DFT results

- clean Si(001)-(2×1) terraces separated by rebonded SB steps, reaction BH3(g) → BH2* + H* (dissociative adsorption) at the two atoms of the upper terrace's last dimer (bare Si and bare Si), 4.73 nm² simulation cell: r2SCAN+rVV10 (remark: the steps were kept buckled, though a level form with spins is lower in some methods) ZPE contribution to the surface reaction barrier E$_a$, referenced to the adsorbed reactant -0.05 eV, zero-point energy correction to the transition-state energy relative to the separated reactants 0.06 eV, ZPE(adsorbed state before reaction) − ZPE(separated reactants) 0.11 eV, ZPE contribution to the overall reaction energy, from the separated reactants to the product 0.07 eV
- OH-functionalized amorphous SiO$_2$ at 4.1 OH/nm², etch step (*O)3SiF + H2O(g) + H2O(g) → (*O)2SiF(OH) + *OH + H2O(g) (H2O breaking the Si-O back bond, with a second H2O as the proton's relay), attack on the 1.61 Å bond of the Si with pre-reaction bonds to F (1.58 Å) and O (1.60, 1.61, 1.63 Å), in a cell of 1.45 nm²: r2SCAN+rVV10 (remark: one patch of a glass that a learned potential made; one site of one small amorphous model; other bonds change too; the reference surface relaxed to a lower form; the surface is metastable, as it has a lower form) zero-point contribution to the activation barrier measured from the adsorbed reactant 0.00 eV, ZPE correction to the transition-state energy relative to the separated reactants 0.17 eV, zero-point contribution to ΔE$_{rxn}$ from separated reactants to separated products 0.11 eV